Mo((CH3)3CN)2Cl2 adsorbed on Mo(110) precovered with 11.4 Si per nm², 1.75 nm² cell by rev-vdW-DF2 (remark: this method missed its lab check on clean surfaces; the surface itself rearranges; an adsorbed state may be short-lived) → adsorption energy (negative values indicate binding) -2.53 eV
Ru(tmm)(CO)3 adsorbed on Ru(0001) precovered with 7.5 CO per nm², 1.59 nm² cell, tmm: trimethylenemethane by rev-vdW-DF2 (remark: this method missed its lab check on clean surfaces) → adsorption energy (negative values indicate binding) -2.71 eV
(CH3)2NNH2 on the (111) face of rhodium precovered by N,N′-dimethylacetamidinate at 2.5 per nm², 1.57 nm² cell, Me-amd: N,N'-dimethylacetamidinate by RPBE//rev-vdW-DF2 (remark: the same calculation in rev-vdW-DF2 missed its lab check on clean surfaces) → adsorption energy (negative values indicate binding) 1.06 eV
tricarbonyl(1,3-cyclohexadiene)ruthenium adsorbed on bare Cu(111), coverage 1.14 per nm², intact by r²SCAN+rVV10 (remark: this method missed its lab check; partly dissociated, with a bond stretched by over 18%; at best metastable, as a reacted form is lower in r2SCAN+rVV10) → E_ads (negative for stable adsorption) -1.49 eV